{"compound": "zinc-blende SiGe", "space_group": "F-43m", "system": "vacancy of Ge next to a vacancy of Si, an ordered alloy, charge -1, spin 1/2, about C1 symmetry, nucleus: Ge with 3 Si at 2.41 to 2.49 Å, 3.61 Å from the atom with the most spin", "method": "DD-PBE0 on HSE06 geometries", "remark": "the ground state is unsure; sensitive to the k-mesh; rough, as it's sensitive to the k-mesh; the isotropic part lacks core polarization", "isotropic ⁷³Ge hyperfine constant [MHz]": -155, "uniaxial part (A∥ − A_iso)/2 of the Ge-73 hyperfine tensor [MHz]": -7.11}
{"compound": "Ge", "system": "B-vacancy complex (B_Ge–V_Ge), at the measured lattice, charge 0, spin 1/2, about Cs symmetry, nucleus: Ge with 3 Ge at 2.47 to 2.54 Å, 3.61 Å from the atom with the most spin, mean of 2 alike", "method": "r2SCAN on HSE06 geometries", "remark": "sensitive to the k-mesh; rough, as it's sensitive to the k-mesh; the isotropic part lacks core polarization", "isotropic ⁷³Ge hyperfine constant [MHz]": -33.8, "uniaxial part (A∥ − A_iso)/2 of the Ge-73 hyperfine tensor [MHz]": -1.13}